Simulation summary

Task: estimate the r²SCAN result for Al3CoHf2 (P63/mmc).
Answer: absorption cross section per unit volume of a small sphere in water from 400 to 700 nm 13 μm²/μm³ and absorption cross section per unit volume of a small sphere in water from 700 to 1350 nm 5.1 μm²/μm³

Task: estimate the r²SCAN result for CaCo4Ge4Sn2 (I-42m).
Answer: germanium 4s occupation number per atom 1.5, Ge 4s-band center vs. EF (occupied states) -9.02 eV, germanium 4p occupation number per atom 2.9 and Ge 4p-band center vs. EF (occupied states) -3.72 eV